First-principles data

Calculations on CoLaNSn (P4/nmm) with GGA-PBEsol yield a ΔEf of -0.63 eV atom⁻¹. With TM, we obtain for C3Cr2V2 (C2/m) (+1% biaxial strain in the (001) plane) a calculated Eg of 0.00 eV. Calculations on Co5NiPt4 (P3m1) with GGA-PBEsol yield a maximum site-projected spin moment of 1.931 μ_B. With LAK, we obtain for Li2SnGeS4 (Cm) (remark: doubtful) a directional harmonic mean hole mass ⟨1/mh*⟩⁻¹ of 0.733 mₑ. Calculations on AgHgRbSe2 (I-4m2) with mBEEF (remark: doubtful) yield a directional harmonic mean hole mass ⟨1/mh*⟩⁻¹ of 1.579 mₑ. Calculations on Ir5RuSi4Ta2 (I4/mmm) with r²SCAN yield a cell length a of 4.045 Å, a unit-cell edge length c of 20.19 Å, a theoretical density of 15.44 g/cc and an avg. NN distance rNN of 2.544 Å. Calculations on Cu5MoNi (Cm) (on the lattice of CoNiCu5) with HSE yield a calculated Eg of 0.00 eV. With MS-B86bl, we obtain for η-AuSn4 (Ccce) (+3.6% uniaxial strain along [100]) an electronic DOS in a window of about ±0.2 eV centered on the Fermi energy of 0.470 states/eV per atom. With HSE06+D3, we obtain for HNbSSe (R3m) (-4.5% uniaxial strain along [11-20]) a calculated lowest direct band-gap energy E_dir of 3.010 eV, a directional harmonic mean hole mass ⟨1/mh*⟩⁻¹ of 0.629 mₑ, an E(ε) − E(0) of 24.17 meV atom⁻¹ and an axial stress under uniaxial loading (tensile positive) of -11.36 GPa. Calculations on Au5Co (P4/mmm) (+0.75% biaxial strain in the (001) plane) with GGA-PBEsol yield a (001) out-of-plane strain of -1.204 %. Calculations on Bi2Hf3P2Zr (P3m1) with GGA-PBEsol yield an electronic DOS in a window of about ±0.2 eV centered on the Fermi energy of 0.267 states/eV per atom, a G_VRH of 68.03 GPa, a VRH-averaged elastic modulus E of 171.8 GPa, an elastic stiffness c11 of 179.8 GPa, an elastic stiffness c12 of 79.00 GPa and an elastic stiffness c13 of 94.36 GPa. Calculations on Au6NbTaZn4 (P4/mmm) (at 5 GPa) with r²SCAN yield a mean atomic volume of 15.8 Å³/atom.